DFT results

SevenNet-l3i5+D3(BJ) (machine-learned potential) run on TiO2 (P3121) finished: E_form = -2.93 eV/atom; vs experiment: TiO2 (phase not stated): formation enthalpy = -944.7 kJ/mol (298 K)
rev-vdW-DF2 run on hexagonal Cu2BeSiC2 (P-6m2, no. 187) finished: E_form = 0.58 eV/atom
LDA run on hexagonal ordered WS1.5Se0.5 (P-6m2, no. 187), P-6m2 order with 15% unlike pairs (remark: doubtful: it includes the strain energy of another functional's geometry) finished: E_form = -0.92 eV/atom
PET-MAD-S 1.6 (machine-learned potential) run on rhombohedral HfTi3CP3 (R3m, no. 160) finished: E_form = -1.13 eV/atom
LDA run on orthorhombic CuMg6Sb (Amm2, no. 38) (remark: doubtful: it includes the strain energy of another functional's geometry) finished: E_form = -0.02 eV/atom
PBEsol run on trigonal WNbCN (P3m1, no. 156) finished: E_form = -0.52 eV/atom
PET-OMat-S (machine-learned potential) run on orthorhombic Ni2Fe3 (Fmmm, no. 69) finished: E_form = 0.00 eV/atom
r2SCAN+SOC run on Ca3GeS (Pnma) (remark: doubtful: it includes the strain energy of another functional's geometry) finished: E_form = -1.34 eV/atom
SevenNet-l3i5 (machine-learned potential) run on orthorhombic Ti2N2O (Cmc21, no. 36) finished: E_form = -1.86 eV/atom
PBEsol run on trigonal Pb2TlIr2 (P-3m1, no. 164) finished: E_form = 0.34 eV/atom
RPBE run on tetragonal ordered PbS0.8Se0.2 (I-4m2, no. 119) finished: E_form = -0.45 eV/atom
r2SCAN+D4 run on rhombohedral In3GaZn2O8 (R-3m, no. 166) finished: E_form = -1.87 eV/atom
MS2 run on hexagonal CuBr (P63/mmc, no. 194) finished: E_form = -0.14 eV/atom; vs experiment: CuBr (sphalerite, F-43m): formation enthalpy = -0.5421 eV/atom
PBEsol run on orthorhombic NbTa2VSe8 (Pmmm, no. 47) finished: E_form = -0.61 eV/atom
MACE-MPA-0 (machine-learned potential) run on NbCu (R-3m) finished: E_form = 0.25 eV/atom
PBEsol run on TaSnC2 (P-4m2) finished: E_form = 0.56 eV/atom
r2SCAN run on rhombohedral HgCaCl3 (R3c, no. 161) finished: E_form = -1.69 eV/atom
MACE-MPA-0 (machine-learned potential) run on tetragonal TiSnPb2O6 (P4/mmm, no. 123) finished: E_form = -1.97 eV/atom
vdW-DF-C09 run on tetragonal Cu2Ni2Mn (I4/mmm, no. 139) (remark: doubtful: it includes the strain energy of another functional's geometry) finished: E_form = 0.14 eV/atom
SevenNet-l3i5 (machine-learned potential) run on V2Mo2S5Se3 (P3m1) (remark: doubtful: it includes the strain energy of another functional's geometry) finished: E_form = -0.79 eV/atom
MACE-MPA-0 (machine-learned potential) run on cubic TiHfCaSrO6 (F-43m, no. 216) finished: E_form = -3.36 eV/atom
PET-OMat-S (machine-learned potential) run on Ge2BiSbTe5 (P1), P1 order with 44% unlike pairs finished: E_form = -0.10 eV/atom
PBE run on orthorhombic ordered Mg0.25Zn0.75O (Pmn21, no. 31) finished: E_form = -1.75 eV/atom
PBEsol run on cubic AlAgLi2 (F-43m, no. 216) finished: E_form = -0.26 eV/atom
PBE run on tetragonal Nb2YLaO8 (I-4, no. 82) finished: E_form = -3.17 eV/atom
PET-MAD-S 1.6 (machine-learned potential) run on trigonal Al2GaBP4 (P3m1, no. 156) finished: E_form = -0.41 eV/atom
PBEsol run on monoclinic V2TiHfO8 (Cm, no. 8) finished: E_form = -2.82 eV/atom
LAK run on MnVO3 (R3c) (remark: doubtful: it includes the strain energy of another functional's geometry) finished: E_form = -2.47 eV/atom
PET-MAD-S 1.6 (machine-learned potential) run on monoclinic ordered Ga0.5Al0.5Sb (Cm, no. 8) finished: E_form = 0.07 eV/atom
PBE+U run on orthorhombic NiCuKF5 (Imma, no. 74) finished: E_form = -2.35 eV/atom
SevenNet-l3i5 (machine-learned potential) run on BAl3AsSb3 (R3m) finished: E_form = -0.01 eV/atom
MACE-MPA-0+D3(BJ) (machine-learned potential) run on CdZn3S4 (P-43m) finished: E_form = -0.81 eV/atom